DFT results

When In2 O6 Sn1 Zn1 [R3] (temperature: 300, carriers: holes, doping: 19) is calculated with DFT (r2SCAN), the effective polar optical phonon energy is 61 meV and the longitudinal elastic stiffness given to AMSET is 249 GPa. When Li2 Se3 Sn2 [R-3m] (temperature: 600, bands: hse06, carriers: electrons, doping: 19) is calculated with phonons at Γ and the response to a field (r2SCAN+rVV10), the effective polar optical phonon energy is 21 meV. We ran DFT (r2SCAN) on Cu2 Hg1 S2 Se2 Si1 [C2] (temperature: 600, carriers: electrons, doping: 19) and found that its effective polar optical phonon energy is 16 meV and its longitudinal elastic stiffness given to AMSET is 110 GPa. We ran r2SCAN+U on lanthanum(III) molybdate (La2Mo3O12) [C2/c] (temperature: 900, carriers: electrons, doping: 19) and found that its effective polar optical phonon energy is 47 meV and its longitudinal elastic stiffness given to AMSET is 98 GPa.